DFT results

PBEsol+D3(BJ) predicts that BeCd3Se2Te2 [Cmm2, #35] (remark: doubtful: it includes the strain energy of another functional's geometry) has a ΔE_mix vs. P-43m BeCd3Se4 and P-43m BeCd3Te4 of 18.23 meV per atom.